We ran LDA on Dy-doped anatase TiO2 with 2 Dy substituting for Ti and 1 oxygen vacancy per 16 formula units (minimum-energy configuration among those sampled, fully optimized, Pm symmetry, axes as in undistorted anatase, ordered a ≤ b) (remark: the same calculation in r2SCAN+rVV10 missed its lab check; the anatase cell is probably only metastable; functionals disagree on whether it's polar; the cell is polar, so this may be a frozen ferroelectric's response) and found that its soft-mode frequency along c is 314 cm-1 and its soft-mode share of the ionic permittivity along c is 0.14.